Simulation summary

At the PBEsol ΔSCF on r2SCAN+rVV10 geometries level, a surface Ni atom (bonded to H, 6 Al and 4 Ni, and to Si of the adsorbate; level with the adsorbate-free surface's top heavy atom; one of 2 alike) beside intact adsorbed SiH3(NiPr2) on clean NiAl(110) (coverage = 1.08/nm2) (remark: its lab check passed, but had no case like this; partly dissociated, with a bond stretched by over 18%) shows a binding energy of the Ni 2p3/2 photoemission line (zero at the Fermi level, calibrated using one measured line) of 853.26 eV and a Ni 2p3/2 relative binding energy (substrate line set to zero) of 0.39 eV.